- parallel AbC AbbA stacking of a GaSe-prototype AlS layer on a HfS₂ layer, stacking written from the bottom layer up, anion sites capitalized, lattice mismatch fully accommodated by strain: optB86b-vdW (remark: not checked against measurements) van der Waals gap (distance between facing atomic planes) 3.037 Å, electrostatic potential step Δφ across the slab (vacuum above minus below) 84.9 mV, ω_shear (rigid layers) 19.8 1/cm, ω_LBM (rigid layers) 37.4 1/cm
- bilayer of GaSe-type Ga2SSe (S-Ga-Ga-Se from the bottom) on HfS2 in AbC AccA stacking, stacking written from the bottom layer up, anion sites capitalized, lattice mismatch fully accommodated by strain: r2SCAN+rVV10 (remark: not checked against measurements) van der Waals gap (distance between facing atomic planes) 3.111 Å, electrostatic potential step Δφ across the slab (vacuum above minus below) 224.0 mV, ω_shear (rigid layers) 15.0 1/cm, ω_LBM (rigid layers) 29.6 1/cm, electron transfer from the bottom layer to the top layer -0.50 ×10¹² cm⁻²
- bilayer of GaSe-type Ga2SSe (S-Ga-Ga-Se from the bottom) on PtSe2 in AbC AccA stacking, stacking written from the bottom layer up, anion sites capitalized, lattice mismatch fully accommodated by strain: DFT (LDA) (remark: not checked against measurements) van der Waals gap (distance between facing atomic planes) 2.883 Å, electrostatic potential step Δφ across the slab (vacuum above minus below) 406.7 mV, ω_shear (rigid layers) 17.4 1/cm, ω_LBM (rigid layers) 25.9 1/cm
- MgCl₂ (top)/PtSe₂ (bottom) bilayer with antiparallel alignment and AbC AcB stacking, stacking written from the bottom layer up, anion sites capitalized, lattice mismatch fully accommodated by strain: DFT (LDA) (remark: not checked against measurements) van der Waals gap (distance between facing atomic planes) 3.015 Å, electrostatic potential step Δφ across the slab (vacuum above minus below) 237.7 mV, ω_shear (rigid layers) 18.6 1/cm, ω_LBM (rigid layers) 32.9 1/cm